Compound  Space group  System  Theory  Result
Fe₃Co  Cmmm  -  DFT (PBEsol)  DOS near EF (about ±0.2 eV) 0.891 states/eV per atom; mean carrier speed at the Fermi energy 3.173 10⁵ m/s; spin polarisation of the electronic states near the Fermi level -6.33 %; maximum site-projected spin moment 2.405 μ_B
CoNiSi  F-43m  fixed PtNiSi cell  DFT (LDA)  computed E_gap 0.00 eV